First-principles data

formula & space group & system & theory & remark & segregation energy per As atom from the bulk to the relaxed fracture surface (negative for an embrittler) [eV] & change in relaxed work of separation ΔW$_{sep}$/W$_{sep}$,0 relative to the pure crystal [%] \\
\hline
Co & P6$_{3}$/mmc & cleavage fracture on a (0001) plane decorated with As_Co substitutional defects, 4.78 As per nm² or 1 per 4 primitive cells of the plane, neutral cell, cut between atomic planes 1.98 Å apart & PBEsol & this method missed its lab check & -1.38 & -20.8 \\
Rh & Fm$\bar{3}$m & cleavage fracture on a (111) plane decorated with As_Rh substitutional defects, 4.0 As per nm² or 1 per 4 primitive cells of the plane, neutral cell, cut between atomic planes 2.19 Å apart & RPBE on rescaled r2SCAN geometries & the same calculation in r2SCAN missed its lab check & -1.21 & -20.6 \\